First-principles data

Crystal; Space group; System; lab value; Theory; Result
Sb2Se3; #62; -0.75% axial strain in the [010] direction; "Sb2Se3 (Pnma): a = 11.68 Å (300 K, on the paper's own axes); unstrained Sb2Se3 (Pnma): density = 5.81 g/cm³ (300 K)"; PBE+D3(BJ); "lattice constant a 11.70 Å; lattice constant b 3.959 Å; lattice constant c 11.35 Å; density 6.072 g/cm³; mean distance to the nearest neighbour 2.690 Å; shortest distance from Sb to its first shell of neighbours 2.642 Å"
MoSi2-type TaNi2; -; -; -; PBE; lowest optical phonon at the zone centre (negative if imaginary) 169.0 cm⁻¹
ScNbO4; Cmmm; +2.4% biaxial strain in the (010) plane; -; PBE; volume 12.5 Å³ per atom
HfSi3CGe3; #25; (100) plane strained biaxially by -2%; -; PET-MAD-S 1.6 (machine-learned potential); volume 19.1 Å³ per atom
ordered AlAs0.5Sb0.5; #156; -; -; SCAN; calculated band gap 0.74 eV
VSi; #225; -; -; CHGNet 0.3.0 (machine-learned potential); "shear modulus (Hill average) 44.92 GPa; Young's modulus (Hill average) 122.4 GPa; elastic constant C11 381.5 GPa; elastic constant C12 31.44 GPa; elastic constant C44 8.97 GPa; Poisson's ratio (Hill average) 0.362"
ordered LiGaSe1.5Te0.5; #156; -; -; PBE+D3(BJ); volume 23.0 Å³ per atom
HfTi2Ni2Si3; #6; under biaxial strain of +3% in the (001) plane, other dimensions fixed; -; PBEsol; "mean distance to the nearest neighbour 2.408 Å; shortest distance from Si to its first shell of neighbours 2.290 Å; longest distance from Si to its first shell of neighbours 2.877 Å"